Calculated properties

DFT (r2SCAN) predicts that the (010) face of B3 O6 Sc1 (Ibam) has a specific surface energy of 0.54 J/m².
BEEF-vdW, on RPBE's structures predicts that the (211) face of intermetallic Th4PdAg (I422) has an energy of adsorption E_ad of oxygen at the BEEF-vdW level of -3.23 eV, a BEEF-vdW adsorption energy of OOH of 1.67 eV and a BEEF-vdW adsorption energy difference E_ads(O) − E_ads(OOH) of -4.90 eV.
DFT (r2SCAN) predicts that intermetallic Ta3MoCo2 (Fmm2) has an E_f of -0.12 eV/atom.
DFT (r2SCAN) predicts that manganese rhenium oxide (Mn3ReO6) (Pc) (remark: the magnetic order is undecided) has a net magnetic moment μ of 0.40 μB/atom.
DFT (r2SCAN) predicts that iron tin silicide (Fe3SnSi) (R-3m) has a modulus of elasticity in shear of 73 GPa and a Young's modulus of 182 GPa.
PET-OMATPES, in a cluster expansion on structures that the potential relaxed and DFT didn't gives L12 TaCo3 (Pm-3m) an order–disorder transition temperature from an MLIP-based cluster expansion of 2970 K, a T for full site disorder (MLIP-based CE) of 3020 K, a proportion of antisites at 1000 K predicted by a cluster expansion of machine learning interatomic potential energies of 0.0 % and an ordering energy ΔE_ord (CE trained on ML potential energies) of 158 meV atom⁻¹.
hybrid DFT (HSE06) gives As3 Cu1 Si16 Sn12 (P1) a theoretical lowest direct bandgap of 0.32 eV and a theoretical band gap in the presence of spin-orbit coupling of 0.15 eV.
hybrid DFT (HSE06) predicts that Sr7CdMn4Sb4O24 (P1) has a V/N of 12.3 Å³/atom.
Boltzmann equation in r2SCAN+rVV10 gives copper mercury gallium telluride (CuHgGaTe3) (Cm) (temperature: 300) an average relative linewidth ⟨Γ/ω⟩ at 300 K from the r2SCAN phonon Boltzmann equation of 2.82 % and an off-diagonal share of the lattice thermal conductivity at 300 K from r2SCAN Boltzmann transport of 2.67 %.
r2SCAN (on a learned potential's structures, which DFT didn't relax again where its forces were small, with any size correction from that potential's own relaxations) predicts that barium zinc nitride (Ba2ZnN2) (I4/mmm) has a copper interstitial migration energy along the most favorable pathway of 1.471 eV.
DFT (r2SCAN) predicts that intermetallic Mn3Co3Ga2 (Pmmm) has an elongation ratio of the Wulff shape of 1.02, a flatness of the equilibrium crystal habit of 1.05, an average surface energy γ_avg of the Wulff particle of 1.76 J/m², a 5 nm particle formation energy of -0.028 eV/atom and a particle sphericity from the Wulff construction of 0.93.
DFT (r2SCAN) predicts that AlB2-type BaGa2 (P6/mmm) has a V/N of 28.9 Å³/atom.
the study of doping limits (r2SCAN+rVV10, against HSE06's band edges) predicts that As2 S1 Se2 (C2/m) has a p-type doping limit above the VBM of -0.04 eV.
r2SCAN+rVV10, against HSE06's band edges gives As_{Se} in Br1 Re3 Se4 (P2_1/c) a deepest defect level measured from the nearest band edge of 0.71 eV, an E_C − E_D of 1.90 eV, an acceptor ionization energy ΔE_A from the valence band edge of 0.71 eV, a classical carrier capture barrier ΔE_b of 4.12 eV and an acceptor-related emission peak energy of 1.32 eV.
RPBE predicts that the (11-20) face of intermetallic Sc3Cu2Ga (P-3m1) has an E_ads(H) from RPBE of -0.73 eV, a DFT-RPBE OH adsorption energy of -2.20 eV and a ΔE_H* − ΔE_OH* from RPBE of 1.47 eV.
r2SCAN0 predicts that strontium zirconium tungsten oxide (Sr8Zr7WO24) (P-1) has an E_f of -3.50 eV/atom.
G0W0@r2SCAN gives Al1 Ge1 O3 (P-31m) (start: r²SCAN) a minimum direct G0W0 band gap (r2SCAN starting point) of 6.29 eV and a minimum direct gap minus fundamental gap from G0W0 on top of r2SCAN of 0.00 eV.
r2SCAN+U predicts that the (010) face of sodium iron titanium oxide (NaFeTi3O8) (Cm) has a H adsorption energy at an anion site of -0.92 eV.
r2SCAN+rVV10 gives BiNbO4 (Pnna) an E_f of -2.35 eV/atom.
r2SCAN+U gives Ca8 Fe8 La8 Mn1 O48 Sn7 (P1) a modulus of elasticity in shear of 82 GPa and a Young's modulus of 213 GPa.
DFT (PBEsol) gives intermetallic BaCu2Ga (R-3m) an E_f of -0.22 eV/atom.
DFT (PBEsol) gives the (100) face of D8m Mo5Si3 a vacuum work function of 4.16 eV.
r2SCAN+rVV10 predicts that yttrium carbide (Y4C5) (Pbam) has an elongation ratio of the Wulff shape of 1.12, a flatness of the equilibrium crystal habit of 1.28, a proportion of the equilibrium particle surface occupied by the dominant facet type of 36 %, an average surface energy γ_avg of the Wulff particle of 1.40 J/m², a 5 nm particle formation energy of -0.309 eV/atom and a particle sphericity from the Wulff construction of 0.92.
DFT (PBEsol) predicts that lanthanum tungsten oxide (LaW4O12) (Im-3m) has an E_f of -2.45 eV/atom.
RPBE gives the (0001) face of Ni2 Sb1 Se2 (P6_3/mmc) a DFT-RPBE COOH adsorption energy of 0.45 eV, a DFT-RPBE HCOO adsorption energy of 0.93 eV and a COOH adsorption energy minus HCOO adsorption energy using the RPBE functional of -0.479 eV.
DFT (r2SCAN) gives B2 O5 Pb2 (P1) a V/N of 13.5 Å³/atom.
r2SCAN+rVV10 predicts that strontium gallium aluminum telluride (SrGaAlTe4) (P4/nbm) has a modulus of elasticity in shear of 18 GPa and a Young's modulus of 44 GPa.
DFT (r2SCAN) predicts that N1 O3 P1 Sr2 (Pnma) has a net magnetic moment μ of 0.00 μB/atom.
DFT (r2SCAN) predicts that indium aluminum nitride (InAl2N3) (P6_3mc) (spin-restricted) has a mass per unit volume of 4.84 g cm⁻³ and a cohesive energy of 5.00 eV/atom.
DFT (r2SCAN) predicts that intermetallic Ti6Ir7Al16 (Fm-3m) has a net magnetic moment μ of 0.00 μB/atom.
r2SCAN+rVV10 predicts that Bi1 Cd1 Cl1 O2 (P2_1/m) has a modulus of elasticity in shear of 21 GPa and a Young's modulus of 56 GPa.
r2SCANh gives Lu2 O2 Se1 (P-3m1) an E_f of -3.39 eV/atom.